DFT results

| formula | space group | method | mean atomic volume [Å^3/atom] |
|---|---|---|---|
| ZrTa2WC4 | R3m | MACE-MPA-0 (machine-learned potential) | 11.4 |